When an O atom (bonded to 1 In, 1 Ga and 1 Zn; to 1 In, 1 Ga and 2 Zn without the defect; 2.25 Å from the defect) at an O vacancy (charge +2; the missing O was bonded to 1 In, 1 Ga and 2 Zn; nearest metals Zn at 2.2 Å, In at 2.5 Å, Ga at 2.7 Å, Zn at 3.0 Å and In at 3.5 Å) in amorphous InGaZnO4 generated with a cooling rate of 3 K/ps is calculated with DFT-r2SCAN (remark: such values missed their lab check; a learned potential made the glass; includes a lasting rearrangement of the glass), the ¹⁷O QCC (C_Q) is -1.99 MHz and the EFG tensor asymmetry is 0.86.